{"compound": "Ni7Mn", "space_group": "P4/mmm, No. 123", "method": "MACE-MPA-0 (machine-learned potential)", "Voigt–Reuss–Hill shear modulus [GPa]": 95.78, "Young's modulus (Voigt–Reuss–Hill average) [GPa]": 247.5, "maximum phonon frequency at Γ (simulation cell) [cm⁻¹]": 284.1, "Poisson's ratio νH in the Hill approximation": 0.292, "polycrystalline longitudinal elastic wave velocity vl [km/s]": 6.134, "transverse wave speed cT in a polycrystalline solid [km/s]": 3.326}
{"compound": "ZnHg4Se2Te3", "space_group": "I-4m2", "system": "+1% biaxial strain in the (001) plane", "method": "HSE06 hybrid DFT", "calculated Eg^dir [eV]": 0.174}
{"compound": "SnZnRh4Sc2", "space_group": "R-3m, No. 166", "method": "DFT (PBEsol)", "lowest q = 0 optical phonon frequency ν_opt (minus sign if imaginary) [cm⁻¹]": 114.0}
{"compound": "Mn4P3", "space_group": "C2/m, No. 12", "method": "r2SCAN meta-GGA", "net spin moment [μB per atom]": 1.60}
{"compound": "AlMg3NiCe", "space_group": "Cmcm, No. 63", "method": "r2SCAN meta-GGA", "net spin moment [μB per atom]": 0.23}
{"compound": "Al3GaSbAs3", "space_group": "P3m1, No. 156", "method": "PET-OMat-S (machine-learned potential)", "volume per atom [Å^3/atom]": 25.2}
{"compound": "V2LaSi2C", "space_group": "P4/mmm, No. 123", "system": "+2.4% shear strain between [100] and [001]", "method": "DFT-LDA", "calculated energy gap [eV]": 0.00}
{"compound": "Sn2BiNaO6", "space_group": "P4/mmm, No. 123", "method": "DFT (PBEsol)", "remark": "doubtful", "hole effective mass (harmonic mean over directions) [m_0]": 1.570}
{"compound": "ZrAg2Cs2Se4", "space_group": "C222, No. 21", "method": "HSE06 hybrid DFT", "calculated Eg^dir [eV]": 3.233}
{"compound": "Pb5H10N2Te2", "space_group": "C2/c", "system": "at 6 GPa", "method": "rVV10", "me* [m_0]": 0.48}
{"compound": "Zn3FeLu4", "space_group": "P4/mmm, No. 123", "method": "PBEsol+DMFT", "long-time d-shell moment in the paramagnet (maximum over sites) [μ_B]": 0.633, "maximum instantaneous local moment of a d shell [μ_B]": 1.816, "QP mass enhancement": 1.200}
{"compound": "Mn2Gd2O7", "space_group": "C2/m, No. 12", "system": "-3.6% uniaxial strain along [100]", "method": "DFT (PBEsol)", "electronic DOS in a window of about ±0.4 eV centered on the Fermi energy [states/eV per atom]": 0.328, "electron spin polarization in an energy window around EF [%]": 86.88, "maximum site-projected spin moment [μ_B]": 6.820, "strain energy per atom [meV per atom]": 6.651, "σ_uniaxial (tensile > 0) [GPa]": -3.732}
{"compound": "ZnBaSi", "space_group": "P6_3/mmc, No. 194", "method": "HSE06 hybrid DFT", "electronic DOS in a window of about ±0.2 eV centered on the Fermi energy [states/eV per atom]": 0.141}
{"compound": "Zn2Cd2SSe3", "space_group": "P3m1, No. 156", "method": "TASK", "calculated Eg^dir [eV]": 2.406}
{"compound": "Al5Co", "space_group": "P4/mmm, No. 123", "method": "PET-OMat-S (machine-learned potential)", "elastic constant C44 [GPa]": 17.92, "Poisson's ratio νH in the Hill approximation": 0.351, "polycrystalline longitudinal elastic wave velocity vl [km/s]": 6.100, "transverse wave speed cT in a polycrystalline solid [km/s]": 2.920, "θD from the mean sound velocity [K]": 397.8}
{"compound": "Cs3Cl2Br", "space_group": "P-6m2, No. 187", "system": "+1.6% uniaxial strain along [0001], other dimensions held", "method": "DFT (PBEsol)", "low-frequency dielectric constant": 6.1}
{"compound": "Mn3Pd3Pt2Ni2", "space_group": "P4mm", "method": "HSE06 hybrid DFT", "remark": "doubtful: it relaxed to a cell whose proportions differ from the given one's by over 8%", "calculated energy gap [eV]": 0.00}
{"compound": "PtCrHf2", "space_group": "P4/mmm, No. 123", "method": "r2SCAN meta-GGA", "unit-cell edge length a [angstrom]": 3.285, "unit-cell parameter c [angstrom]": 6.403, "theoretical density [g/cm^3]": 14.52, "mean distance to the closest neighbouring atom [angstrom]": 2.807}
{"compound": "AgPO3", "space_group": "R-3", "method": "DFT-LDA", "lowest q = 0 optical phonon frequency ν_opt (minus sign if imaginary) [cm⁻¹]": 98.03}
{"compound": "Hg2Sn4S3Te3", "space_group": "Pm, No. 6", "method": "HSE06 hybrid DFT", "remark": "doubtful: it includes the strain energy of another functional's geometry", "formation enthalpy [eV atom⁻¹]": -0.25}
{"compound": "NaCl-type cadmium selenide", "method": "MS-B86bl", "average electron speed at the Fermi level [10⁵ m/s]": 3.562}
{"compound": "monoclinic bismuth manganite", "space_group": "C2/c, No. 15", "system": "no spin", "method": "TASK", "electronic DOS in a window of about ±0.4 eV centered on the Fermi energy [states/eV per atom]": 1.014}
{"compound": "Sr3SnS", "space_group": "Pm-3m", "method": "HSE06 hybrid DFT", "calculated Eg^dir [eV]": 0.403}
{"compound": "FeCo2PtN", "space_group": "P4/mmm", "system": "+1% biaxial strain in the (001) plane", "method": "SevenNet-0 (machine-learned potential)", "strain energy per atom [meV per atom]": 2.219, "mean biaxial stress (tension positive) [GPa]": 3.220}
{"compound": "AgGaSe2", "space_group": "P-4m2", "method": "r2SCAN+D4", "formation enthalpy [eV atom⁻¹]": -0.49, "measured": "AgGaSe2 (I-42d): formation enthalpy = -239.4 kJ/mol (298 K, EMF)"}
{"compound": "LaCa3Se4", "space_group": "Cmmm, No. 65", "method": "WC", "remark": "doubtful: it includes the strain energy of another functional's geometry", "formation enthalpy [eV atom⁻¹]": -2.10}
{"compound": "VZr4B3N2", "space_group": "R-3m, No. 166", "method": "PET-OMat-S (machine-learned potential)", "remark": "without LO-TO splitting", "highest optical phonon frequency at Γ [cm⁻¹]": 626}
{"compound": "In2Co3", "space_group": "P4/mmm, No. 123", "method": "r2SCAN meta-GGA", "remark": "doubtful", "electronic DOS in a window of about ±0.2 eV centered on the Fermi energy [states/eV per atom]": 0.625, "electron spin polarization in an energy window around EF [%]": -34.38}
{"compound": "Cr2TaNbC4", "space_group": "Cmmm", "method": "DFT (PBEsol)", "net spin moment [μB per atom]": 0.44}
{"compound": "Bi2Sb2Se3Te3", "space_group": "Imm2, No. 44", "method": "r2SCAN meta-GGA", "electronic DOS in a window of about ±0.2 eV centered on the Fermi energy [states/eV per atom]": 0.561}
{"compound": "BiCaS2Br", "space_group": "C2/m, No. 12", "method": "DFT (PBEsol)", "hole effective mass (harmonic mean over directions) [m_0]": 2.322}
{"compound": "Ga3Co4V", "space_group": "Cmcm, No. 63", "method": "optPBE-vdW", "net spin moment [μB per atom]": 0.25}